Task: estimate the r2SCAN result for Ba₃Tl₄O₉ [#146].
Answer: energy above the hull (EAH) 57 meV atom⁻¹, energy of cohesion 4.07 eV atom⁻¹, theoretical density 8.39 g/cm³ and energy of formation including the spin-orbit interaction -1.547 eV atom⁻¹

Task: estimate the r2SCAN result for AuPtBa₃ [#12].
Answer: Ba 5d projected DOS at the Fermi level (states/eV per Ba atom) 0.69, Pt 5d projected DOS at the Fermi level (states/eV per Pt atom) 0.094 and Au 5d projected DOS at the Fermi level (states/eV per Au atom) 0.026

Task: estimate the r2SCAN result for NiFe₄Mo [#216].
Answer: principal EFG component Vzz at the Mo site 0.00 ×10²¹ V/m², principal EFG component Vzz at the Fe site -7.04 ×10²¹ V/m², EFG asymmetry (Fe) 0.00 and principal EFG component Vzz at the Ni site 0.00 ×10²¹ V/m²

Q: What does r2SCAN give for La4Rh2Zn5 [P2/m]?
A: The La 5d orbital occupancy per atom is 2.5, the normalized first moment of the occupied La 5d projected density of states about EF is -2.02 eV, the La 4f orbital occupancy per atom is 0.2, the normalized first moment of the occupied La 4f projected density of states about EF is -1.69 eV, the Rh 4d orbital occupancy per atom is 8.4 and the normalized first moment of the occupied Rh 4d projected density of states about EF is -2.53 eV.

Q: What does r2SCAN give for Ca6Zn2Sn [Immm]?
A: The N(EF) with SOC is 0.51 per eV per atom.

Q: What does HSE06 give for Li2In2Te3S [C2]?
A: The calculated Eg (direct) is 2.28 eV, the bandgap calculated with spin–orbit coupling (SOC) is 2.11 eV and the calculated spin-orbit-corrected direct band-gap energy is 2.11 eV.

Q: What does r2SCAN give for CoFe₃ [#123]?
A: The Fe–Co nearest-neighbor distance is 2.46 Å and the Fe–Fe nearest-neighbor distance is 2.46 Å.

Task: estimate the r2SCAN+rVV10 result for MnSeI [#59].
Answer: μ_Mn 3.96 μB, μ_Se -0.14 μB and μ_I -0.03 μB

Task: estimate the r2SCAN result for Sn₂Ru₂BaB [#123].
Answer: bandgap calculated with spin–orbit coupling (SOC) 0.00 eV

Task: estimate the r2SCAN result for V₁₆SiC₄ [#12].
Answer: color coordinate L* 80, a* value 1, CIELAB b* 1 and C* 1

Q: What does r2SCAN shifted to the HSE06 gap give for Cs2Be3Se4 [Ibam]?
A: The RI at 589 nm (along a) is 2.25, the refractive index n along [010] at λ = 589 nm is 2.25 and the index of refraction along c at a wavelength of 589 nm is 2.20.

Q: What does r2SCAN+rVV10 give for ZrTe₄ [#124]?
A: The interband part of Im ε(ω) at a photon energy of 0.5 eV is 8.2, the interband part of Im ε(ω) at a photon energy of 0.75 eV is 7.1, the interband part of Im ε(ω) at a photon energy of 1 eV is 9.1, the interband part of Im ε(ω) at a photon energy of 1.25 eV is 17, the interband part of Im ε(ω) at a photon energy of 1.5 eV is 14 and the interband part of Im ε(ω) at a photon energy of 2 eV is 12.